Computed values

BaCaZr<sub>2</sub>O<sub>6</sub> in Amm2
functional: DFT-PBE
calculated smallest direct gap: 3.742 eV